HISS gives O vacancy with 2 added F atoms near the amorphous HfO$_{2}$/amorphous SiO$_{2}$ interface (a-HfO$_{2}$ side of interface 1, d = 2.0 Å) (remark: one site in one model; involves a charge at which the stack's own anions bond to each other; the same calculation in HSE06 missed its lab check) an E$_{t}$ − E$_{v}$ (+2/0), a-HfO$_{2}$ of 1.57 eV.